Simulation summary

formula, system, theory, remark, initial-state indium 1s core-electron binding energy minus its mean value in the film without defects [eV], "In 1s binding energy shift without final-state effects, relative to the same atom in the absence of the defect [eV]"
amorphous In-Ga-Zn-O (In:Ga:Zn = 3:1:2), "In atom (bonded to 6 O; 3.51 Å from the defect) at an O vacancy holding one H (charge -1; as H on metal; the missing O was bonded to 1 In and 3 Zn; nearest metals Zn at 1.7 Å, Zn at 1.9 Å, In at 2.0 Å, Zn at 2.1 Å and Zn at 3.3 Å)", r2SCAN meta-GGA, "not checked against measurements; a learned potential made the glass; it may ionize in a larger cell; metals trap two of the electrons, and in HSE06 such forms are almost never as stable as charge +1; without the cell's charged background, about 0.2 eV higher per unit of positive charge; with the core hole its sign may differ", -0.34, -0.04
amorphous indium-zinc oxide (2:1 In:Zn), "In atom (bonded to 6 O; 2.48 Å from the defect) at interstitial H (charge +1; as a hydroxyl; nearest metals Zn at 2.4 Å, In at 2.5 Å, In at 2.6 Å, In at 2.7 Å and Zn at 2.8 Å)", r2SCAN meta-GGA, "not checked against measurements; a learned potential made the glass; without the cell's charged background, about 0.2 eV higher per unit of positive charge; with the core hole its sign may differ", -0.14, 0.28
amorphous In-Ga oxide (In:Ga = 2:1), "In atom (neighbours O at 2.09, 2.09, 2.28, 2.31 and 2.40 Å; H at 1.89 Å; nearest metal Ga at 2.99 Å; 1.89 Å from the defect) at interstitial H (charge -1; as H on metal; nearest metals In at 1.9 Å, In at 2.0 Å, In at 2.3 Å, Ga at 3.2 Å and In at 3.3 Å)", r2SCAN meta-GGA, "not checked against measurements; a learned potential made the glass; usually not the lowest form at this charge; without the cell's charged background, about 0.2 eV higher per unit of positive charge; with the core hole its sign may differ", 0.17, -0.18
amorphous In-Ga-Zn-O (In:Ga:Zn = 1:2:1), "In atom (bonded to 6 O; 3.55 Å from the defect) at an O vacancy with one H 3.9 Å away (charge -1; as H on metal; the missing O was bonded to 1 In and 2 Ga; the metals nearest to the vacant site are In at 1.4 Å, Ga at 1.7 Å, Zn at 2.2 Å, Ga at 2.8 Å and Zn at 3.6 Å)", r2SCAN meta-GGA, "not checked against measurements; a learned potential made the glass; metals trap two of the electrons, and in HSE06 such forms are almost never as stable as charge +1; without the cell's charged background, about 0.2 eV higher per unit of positive charge; with the core hole its sign may differ", -0.43, 0.05
a-InGaZnO₄ (cooling rate 3 K/ps), "In atom (bonded to 6 O; to 5 O without the defect; 2.72 Å from the defect) at interstitial H (charge -1; as a hydroxyl; nearest metals Zn at 2.5 Å, In at 2.6 Å, In at 2.7 Å, In at 2.7 Å and In at 2.7 Å)", r2SCAN meta-GGA, "not checked against measurements; a learned potential made the glass; metals trap two of the electrons, and in HSE06 such forms are almost never as stable as charge +1; includes a lasting rearrangement of the glass; without the cell's charged background, about 0.2 eV higher per unit of positive charge; with the core hole its sign may differ", -0.14, 0.13
amorphous In-Ga-Zn oxide (In:Ga:Zn = 5:1:6), "In atom (bonded to 5 O and 1 H; to 6 O without the defect; 1.81 Å from the defect) at an O vacancy holding one H (charge -1; as H on metal; the missing O was bonded to 2 In and 2 Zn; nearest metals Zn at 2.0 Å, In at 2.0 Å, Zn at 2.2 Å, In at 2.4 Å and Zn at 3.1 Å)", r2SCAN meta-GGA, "not checked against measurements; a learned potential made the glass; it may ionize in a larger cell; metals trap two of the electrons, and in HSE06 such forms are almost never as stable as charge +1; without the cell's charged background, about 0.2 eV higher per unit of positive charge; with the core hole its sign may differ", 0.42, 0.52
amorphous In-Ga-Zn-O (In:Ga:Zn = 5:1:3), "In atom (bonded to 5 O; to 6 O without the defect; 3.86 Å from the defect) at an O vacancy (charge +2; the missing O was bonded to 2 In and 2 Zn; nearest metals In at 2.1 Å, Zn at 2.4 Å, In at 2.6 Å, Zn at 2.8 Å and Zn at 2.8 Å)", r2SCAN meta-GGA, "not checked against measurements; a learned potential made the glass; includes a lasting rearrangement of the glass; without the cell's charged background, about 0.2 eV higher per unit of positive charge; with the core hole its sign may differ", 0.05, 0.06
amorphous indium-zinc oxide (1:5 In:Zn), "In atom (bonded to 5 O; 2.90 Å from the defect) at interstitial H (charge +1; as a hydroxyl; nearest metals Zn at 2.3 Å, Zn at 2.3 Å, Zn at 2.6 Å, Zn at 2.6 Å and Zn at 2.7 Å)", r2SCAN meta-GGA, "not checked against measurements; a learned potential made the glass; without the cell's charged background, about 0.2 eV higher per unit of positive charge; with the core hole its sign may differ", 0.04, -0.10
amorphous In-Zn oxide (In:Zn = 5:1), "In atom (bonded to 5 O; to 6 O without the defect; 2.52 Å from the defect) at an O vacancy (charge +2; the missing O was bonded to 4 In; nearest metals In at 2.4 Å, In at 2.4 Å, In at 2.5 Å, In at 2.6 Å and Zn at 3.7 Å)", r2SCAN meta-GGA, "not checked against measurements; a learned potential made the glass; without the cell's charged background, about 0.2 eV higher per unit of positive charge; with the core hole its sign may differ", 0.30, 0.39
amorphous In-Ga-Zn-O (In:Ga:Zn = 2:3:1), "In atom (neighbours O at 2.11, 2.12, 2.17, 2.27 and 2.30 Å; H at 1.98 Å; nearest metal In at 3.18 Å; 1.97 Å from the defect) at an O vacancy holding one H (charge +1; as H on metal; the missing O was bonded to 3 In; nearest metals In at 2.0 Å, In at 2.1 Å, In at 2.4 Å, Ga at 3.1 Å and Zn at 3.3 Å)", r2SCAN meta-GGA, "not checked against measurements; a learned potential made the glass; without the cell's charged background, about 0.2 eV higher per unit of positive charge; with the core hole its sign may differ", 0.13, 0.42
amorphous In-Ga-Zn-O (In:Ga:Zn = 1:4:1), "In atom (with a share of the trapped electrons; neighbours O at 2.14, 2.21 and 2.22 Å; nearest metal In at 2.86 Å; 5.94 Å from the defect) at interstitial H (charge -1; as a hydroxyl; nearest metals Ga at 2.4 Å, Ga at 2.5 Å, Ga at 2.6 Å, Ga at 3.0 Å and In at 3.1 Å)", r2SCAN meta-GGA, "not checked against measurements; a learned potential made the glass; metals trap two of the electrons, and in HSE06 such forms are almost never as stable as charge +1; without the cell's charged background, about 0.2 eV higher per unit of positive charge; with the core hole its sign may differ", 0.36, -0.31
amorphous In-Ga-Zn-O (In:Ga:Zn = 2:1:3), "In atom (bonded to 5 O; 2.28 Å from the defect) at an O vacancy (charge +2; the missing O was bonded to 3 In and 1 Zn; nearest metals In at 2.3 Å, In at 2.3 Å, In at 2.4 Å, Zn at 2.8 Å and Zn at 3.3 Å)", r2SCAN meta-GGA, "not checked against measurements; a learned potential made the glass; without the cell's charged background, about 0.2 eV higher per unit of positive charge; with the core hole its sign may differ", 0.24, 0.35
amorphous In-Ga-Zn-O (In:Ga:Zn = 3:1:1), "In atom (with a share of the trapped electrons; neighbours O at 2.07, 2.24, 2.25 and 2.36 Å; nearest metal Zn at 2.56 Å; 3.49 Å from the defect) at interstitial H (charge -1; as a hydroxyl; nearest metals Zn at 2.6 Å, In at 2.9 Å, In at 2.9 Å, Ga at 3.0 Å and In at 3.1 Å)", r2SCAN meta-GGA, "not checked against measurements; a learned potential made the glass; it may ionize in a larger cell; metals trap two of the electrons, and in HSE06 such forms are almost never as stable as charge +1; without the cell's charged background, about 0.2 eV higher per unit of positive charge; with the core hole its sign may differ", 0.06, -0.08
amorphous indium-gallium oxide (3:1 In:Ga), "In atom (neighbours O at 2.00, 2.04, 2.10 and 2.14 Å; nearest metal Ga at 3.25 Å; 2.12 Å from the defect) at an O vacancy (charge +2; the missing O was bonded to 3 In and 1 Ga; nearest metals In at 2.1 Å, In at 2.2 Å, In at 2.6 Å, Ga at 2.6 Å and In at 3.6 Å)", r2SCAN meta-GGA, "not checked against measurements; a learned potential made the glass; without the cell's charged background, about 0.2 eV higher per unit of positive charge; with the core hole its sign may differ", 0.46, 0.72
amorphous In-Ga-Zn-O (In:Ga:Zn = 3:2:1), "In atom (bonded to 5 O; 2.59 Å from the defect) at an O vacancy (charge +2; the missing O was bonded to 2 In and 1 Ga; nearest metals Ga at 2.3 Å, In at 2.5 Å, In at 2.6 Å, Zn at 2.9 Å and In at 3.1 Å)", r2SCAN meta-GGA, "not checked against measurements; a learned potential made the glass; without the cell's charged background, about 0.2 eV higher per unit of positive charge; with the core hole its sign may differ", 0.36, 0.22
amorphous In2O3, "In atom (bonded to 5 O; 3.13 Å from the defect) at an O vacancy holding one H (charge -1; as H on metal; the missing O was bonded to 4 In; nearest metals In at 1.9 Å, In at 2.2 Å, In at 2.4 Å, In at 2.4 Å and In at 3.4 Å)", r2SCAN meta-GGA, "not checked against measurements; a learned potential made the glass; it may ionize in a larger cell; metals trap two of the electrons, and in HSE06 such forms are almost never as stable as charge +1; includes a lasting rearrangement of the glass; without the cell's charged background, about 0.2 eV higher per unit of positive charge; with the core hole its sign may differ", 0.19, 0.00